| Compound | Case | Theory | Remark | Result |
|---|---|---|---|---|
| bare W(110) surface | reaction HfCp(NMe2)3 → C11H22HfN3* + H* (by C-H scission; HfCp(NMe2)3 = (cyclopentadienyl)tris(dimethylamido)hafnium) at a full inhibitor layer of (dimethylamino)dimethyl(octyl)silane (bound by SiMe2(nOct)(NMe2) → SiC11H26N* + CH3*; 1.3 per nm²), A = 1.48 nm², P = 10 Pa | transition-state theory on rev-vdW-DF2//r2SCAN+rVV10 | not checked against measurements; an unconfirmed saddle; with estimated vibrations | Arrhenius activation energy of the reaction from the adsorbed state (250 °C) 1.07 eV; log10 of the rate constant of the reaction from the adsorbed state in s⁻¹ (250 °C) -2.1; log10 of the reverse rate constant in s⁻¹ (250 °C) 8.4; log10 of the reaction probability per collision (250 °C) -14.3 |
| bare TiN(100) slab | reaction [C5H9O2]* + Mo(CO)6 → [C5H9O2]Mo(CO)5* + CO at a full inhibitor layer of pivalic acid (bound by tBuCOOH → C5H9O2* + ½ H2; 3.9 per nm²), less one molecule per cell,, surface cell area 1.78 nm² | optB88-vdW//r2SCAN+rVV10 | not checked against measurements; from a constrained structure, not a true saddle | transition-state energy (relative to the separated reactants) 4.25 eV |
| a-HfO2 slab with 6.7 surface OH per nm² | reaction HfCl4 → HfCl3* + Cl* at a full inhibitor layer of imidazole (bound by imidazole + OH* → C3H3N2* + H2O; 3.3 per nm²), surface cell area 1.19 nm² | ωB97M-V//r2SCAN+rVV10 | not checked against measurements; from a constrained structure, not a true saddle; one patch of a glass that a learned potential made | transition-state energy (relative to the separated reactants) -1.76 eV; activation barrier (from the adsorbed state) 0.57 eV; shift of the transition-state energy by the inhibitor (inhibited less uninhibited surface, each at its best site) 0.79 eV |
| bare Cu(111) surface | reaction RuO4 → RuO3* + O* at a full inhibitor layer of octylphosphonic acid (bound by OctPO3H2 → PC8H18O3* + ½ H2; 5.4 per nm²), A = 1.48 nm², P = 10 Pa | transition-state theory on r2SCAN+rVV10 | not checked against measurements; a higher saddle may lie on the way; the inhibitors move aside, over an unknown barrier; with estimated vibrations | log10 of the prefactor of the reaction from the adsorbed state in s⁻¹ (250 °C) 11.6; log10 of the rate constant of the reaction from the adsorbed state in s⁻¹ (250 °C) 0.1 |